At the PBEsol on rescaled r²SCAN geometries level, a single N atom inserted into amorphous W₆₄B₂₀N₁₆ (one supercell, rate-limiting saddle of the lowest-barrier percolating path, B at 1.41 Å and W at 2.02 and 2.06 Å nearby, without ZPE) (remark: not checked against measurements; exchange with the host's own atoms wasn't searched, and may be easier; for H in metallic glasses such barriers are mostly above the measured ones; a learned potential made the glass) shows a permeability activation energy EΦ per atom referenced to N₂(g) of 0.98 eV.